Q: What does r²SCAN+rVV10 give for Hf0.5Zr0.5O2 (polar orthorhombic, No. 29) doped with Gd on 12.5% of cation sites and F on 6.25% of anion sites (stress-free, one quasi-random Hf14Zr14Gd4O60F4 cell)?
A: The average dynamical charge of Gd, Born (transverse) is 4.02 e, the average dynamical charge of Hf, Born (transverse) is 5.17 e, the average dynamical charge of Zr, Born (transverse) is 5.29 e, the average dynamical charge of O, Born (transverse) is -2.60 e and the average dynamical charge of F, Born (transverse) is -1.57 e.